DFT results

Formula	Space group	Case	Theory	Remark	Result	lab value
ZrMn$_{2}$O$_{6}$	P-31m	at 7.5 GPa	PBEsol+DMFT	not the ground state	largest lasting magnetic moment of any d shell in the paramagnetic regime 2.890 Bohr magnetons; largest instantaneous d-shell moment m$_{inst}$ 3.095 Bohr magnetons	-
RhAg$_{4}$	I4/m	+2.4% uniaxial strain parallel to [001]	DFT-HSE06	-	min. optical phonon freq. at Γ (imag. as negative) 103.6 1/cm	-
HfTi$_{4}$VN$_{6}$	P4/mmm	-	mBEEF	-	mean density of states in a window of roughly ±0.4 eV centred on E$_{F}$ 0.509 states/eV per atom	-
chalcopyrite zinc tin antimonide	-	-	DFT-r2SCAN	-	min. optical phonon freq. at Γ (imag. as negative) 49.09 1/cm	-
ordered Rb$_{0.5}$Na$_{0.5}$ZnBi	P-3m1	-	DFT-PBEsol	-	G$_{VRH}$ 15.62 GPa; E$_{Hill}$ 38.60 GPa; single-crystal elastic constant C11 73.24 GPa; single-crystal elastic constant C12 21.78 GPa; single-crystal elastic constant C13 12.70 GPa; single-crystal elastic constant C33 21.24 GPa	-
MnSiO3	R-3	-0.8% biaxial strain in the (0001) plane	DFT-r2SCAN	-	net magnetic moment μ 0.00 μ_B/atom	-
Co$_{2}$FeZn	P4/mmm	-	DFT-HSE06	doubtful: it relaxed to a cell whose proportions differ from the given one's by over 8%	formation energy from the elements -0.18 eV per atom	-
Ti$_{2}$Ni	I4/mmm	-	DFT (LDA)	without LO-TO splitting	highest Γ-point phonon frequency 336 1/cm	-
Ga (gallium)	R-3m	-	DFT-r2SCAN	-	a-axis length 7.000 Å; density ρ 5.343 g cm⁻³; mean NN distance 2.519 Å; d$_{min}$(Ga–first shell) 2.410 Å; maximum distance from Ga to its first-shell neighbors 2.689 Å	Ga (orthorhombic, Cmce): density = 5.904 g/cm³ (302.8 K, solid)
TaMn$_{2}$	I4/mmm	-	WC	-	mean density of states in a window of roughly ±0.2 eV centred on E$_{F}$ 1.534 states/eV per atom; mean carrier speed at the Fermi energy 2.372 10⁵ m/s	-
Sr$_{2}$CaSbBr$_{2}$Cl	P4/mmm	-	DFT-r2SCAN	-	directional harmonic mean hole mass ⟨1/m$_{h}$*⟩⁻¹ 0.366 mₑ; frequency of the highest optical mode at Γ in the computed cell 193.0 1/cm	-
ZrTiC	C2/m	-	DFT-PBEsol	-	bulk resistivity at room temperature 29.4 uOhm cm	-